- Zr2TiNb3N6 [P3m1], neutral Ti-on-Nb antisite (site 2 of 3), 48-atom cell, from the pure elements: optB88-vdW (remark: doubtful: it includes the strain energy of another functional's geometry) defect formation energy -0.98 eV
- CoPtNi3Al3 intermetallic [No. 99], neutral Ni-on-Co antisite defect, 32-atom host supercell, chemical potentials taken from the elemental phases: DFT-HSE06 (remark: doubtful: it includes the strain energy of another functional's geometry) defect formation energy -0.38 eV
- ordered Sn0.5Ge0.5O [No. 129], neutral interstitial Sn, 32-atom host supercell, chemical potentials taken from the elemental phases: DFT-HSE06 (remark: doubtful: it includes the strain energy of another functional's geometry) defect formation energy 5.27 eV
- MnWN2 [P63/mmc], neutral W vacancy, 32-atom cell, from the pure elements: DFT (LDA) (remark: doubtful: it includes the strain energy of another functional's geometry) defect formation energy 2.43 eV
- barium iridium platinum germanide (Ba2IrPtGe) [No. 129], neutral vacant Ir site, 30-atom host supercell, chemical potentials taken from the elemental phases: PET-OMAD-S (machine-learned potential) defect formation energy 1.15 eV
- ordered ScTe0.5S0.5 [No. 194], neutral vacant S site, 32-atom host supercell, chemical potentials taken from the elemental phases: DFT-HSE06 (remark: doubtful: it includes the strain energy of another functional's geometry) defect formation energy 5.00 eV
- SrPd2Zn intermetallic [No. 12], neutral vacant Sr site (20-fold site), 36-atom host supercell, chemical potentials taken from the elemental phases: DFT-r2SCAN defect formation energy 1.74 eV
- La4Rh3 intermetallic [No. 220], neutral interstitial Rh, Rh-rich case, periodic cell with 28 atoms: vdW-DF3-opt2 (remark: doubtful: it includes the strain energy of another functional's geometry) defect formation energy 0.18 eV
- SrLaIr intermetallic [No. 156], neutral interstitial La, 27-atom host supercell, chemical potentials taken from the elemental phases: PET-MAD-S 1.6 (machine-learned potential) defect formation energy 0.25 eV
- ScAgP2O7 [C2], neutral O vacancy (site 3 of 4), 33-atom cell, from the pure elements: DFT-HSE06 (remark: doubtful: it includes the strain energy of another functional's geometry) defect formation energy 4.70 eV
- La2RhGe [Amm2], neutral Rh interstitial, 24-atom cell, from the pure elements: DFT-HSE06 (remark: doubtful: it includes the strain energy of another functional's geometry) defect formation energy -0.07 eV
- Mg2TiGa intermetallic [No. 123], neutral vacant Ti site, 32-atom host supercell, chemical potentials taken from the elemental phases: DFT (LDA) (remark: doubtful: it includes the strain energy of another functional's geometry) defect formation energy 1.20 eV
- tantalum bismuth oxide (TaBi6O12) [No. 148], neutral He at an interstitial site, 38-atom host supercell, chemical potentials taken from the elemental phases: DFT-r2SCAN (remark: doubtful: the cells may differ in a second way, such as a distortion that only some of them made, so their differences needn't come from the stated change) defect formation energy 0.20 eV
- AgCuIn2Bi2 intermetallic [No. 22], neutral vacant Ag site, 36-atom host supercell, chemical potentials taken from the elemental phases: DFT-PBEsol defect formation energy 0.15 eV
- hafnium niobium carbide (Hf4NbC5) [No. 12], neutral vacant Hf site (site 1 of 2), 30-atom host supercell, chemical potentials taken from the elemental phases: TM (remark: doubtful: it includes the strain energy of another functional's geometry) defect formation energy 9.90 eV
- CoPdNi5 intermetallic [No. 107], neutral Pd-on-Co antisite defect, 35-atom host supercell, chemical potentials taken from the elemental phases: DFT-PBEsol defect formation energy 0.14 eV
- PtPd6Au intermetallic [No. 123], neutral vacant Pd site (next to 2 Au, 8 Pd and 2 Pt), 32-atom host supercell, chemical potentials taken from the elemental phases: DFT-HSE06 (remark: doubtful: it includes the strain energy of another functional's geometry) defect formation energy 0.99 eV
- Ag7Cu2 intermetallic [No. 12], neutral interstitial Ag, Cu-rich case, periodic cell with 36 atoms: DFT-r2SCAN defect formation energy 1.67 eV
- cerium iron boride (Ce5Fe2B6) [No. 166], neutral vacant Ce site (14-fold site), 52-atom host supercell, chemical potentials taken from the elemental phases: DFT-HSE06 (remark: doubtful: it includes the strain energy of another functional's geometry) defect formation energy 1.89 eV
- TiIrSi [P31m], neutral Ti-on-Ir antisite, 27-atom cell, from the pure elements: DFT-HSE06 (remark: doubtful: it includes the strain energy of another functional's geometry) defect formation energy 1.24 eV
- ordered Ge0.2Si0.8 [No. 88], neutral vacant Ge site, Si-rich case, periodic cell with 40 atoms: PET-OMat-S (machine-learned potential) (remark: doubtful: the cells may differ in a second way, such as a distortion that only some of them made, so their differences needn't come from the stated change) defect formation energy 3.68 eV
- francium copper arsenide (Fr3Cu3As2) [No. 166], neutral vacant Cu site, 32-atom host supercell, chemical potentials taken from the elemental phases: DFT-HSE06 (remark: doubtful: it includes the strain energy of another functional's geometry) defect formation energy 1.38 eV
- ordered CdS0.125Se0.125Te0.75 [No. 160], neutral S-on-Te antisite defect (site 3 of 6), 48-atom host supercell, chemical potentials taken from the elemental phases: DFT-PBEsol defect formation energy -0.42 eV
- ordered Cd0.5Zn0.5Se [No. 5], neutral interstitial Zn, 36-atom host supercell, chemical potentials taken from the elemental phases: r2SCAN+D3(BJ)-ATM (remark: doubtful: it includes the strain energy of another functional's geometry) defect formation energy 2.36 eV
- ordered Hf0.8Zr0.2S1.8Se0.2 [No. 156], neutral vacant Hf site (site 2 of 4), 60-atom host supercell, chemical potentials taken from the elemental phases: rMS-RPBEl (remark: doubtful: it includes the strain energy of another functional's geometry) defect formation energy 5.92 eV
- Li2MgZnN2 [R3m], neutral Zn-on-N antisite (next to 4 Li, 3 Mg and 1 Zn), 24-atom cell, from the pure elements: DFT-r2SCAN (remark: doubtful) defect formation energy 7.36 eV
- ScRh3B4 [P63/m], neutral B vacancy (8-fold site), 32-atom cell, from the pure elements: DFT-HSE06 (remark: doubtful: it includes the strain energy of another functional's geometry) defect formation energy 2.33 eV
- Yb2MnSe4 [Fd-3m], neutral Mn vacancy, 28-atom cell, from the pure elements: DFT-r2SCAN (remark: doubtful: it includes the strain energy of another functional's geometry) defect formation energy 3.35 eV
- In3Ga3As2Sb4 [No. 156], neutral vacant Ga site (site 3 of 3), 36-atom host supercell, chemical potentials taken from the elemental phases: DFT-PBEsol (remark: doubtful) defect formation energy 2.02 eV
- Sr7H12Br2 [No. 174], neutral vacant Br site (23-fold site), 63-atom host supercell, chemical potentials taken from the elemental phases: r2SCAN+D3(BJ)-ATM (remark: doubtful: a label or description may not fit the structure that was computed) defect formation energy 4.56 eV
- ordered In0.25Al0.75BAs2 [No. 8], neutral Al-on-As antisite defect (site 1 of 8), 48-atom host supercell, chemical potentials taken from the elemental phases: PET-OMat-S (machine-learned potential) defect formation energy 2.30 eV
- strontium scandium tantalum oxide (Sr3ScTa2O9) [No. 164], neutral vacant Sr site (site 2 of 2), 30-atom host supercell, chemical potentials taken from the elemental phases: DFT-HSE06 (remark: doubtful: it includes the strain energy of another functional's geometry) defect formation energy 0.91 eV